Calculated properties

* Ga2 V1 Zr6, (10-10) slab, approximately 13 Å thick, indexed in the unit cell of the ordered structure: optPBE-vdW near-Fermi-level density of states (DOS, window half-width ≈ 0.2 eV) 1.106 states/eV per atom
* PdAuCuSn4 in P2/m: r2SCAN computed energy gap 0.00 eV
* monoclinic Hg2 O4 S1 in P2/c, No. 13, point defect V_S×, vs. pure elements, 28 atoms/cell: LDA energy of formation 8.25 eV
* BaYAgSe3 in Cmcm, (110) surface, 4.0 Å film: r2SCAN computed Eg^dir 1.470 eV